Li4SSe in I41/amd was studied in HSE, where its computed minimum direct energy gap equals 4.02 eV and its computed electronic band gap Eg with SOC included equals 3.95 eV.

Within r2SCAN+rVV10, C11H18N4O5SZn in P-1 is found to have a computed minimum direct energy gap of 4.53 eV.

Within HSE, NaMgAsO4 in Pnma is found to have a computed minimum direct energy gap of 5.63 eV and a computed electronic band gap Eg with SOC included of 5.63 eV.

FrGdS4 in P4/nbm was studied in HSE, where its computed minimum direct energy gap equals 2.10 eV and its computed electronic band gap Eg with SOC included equals 2.06 eV.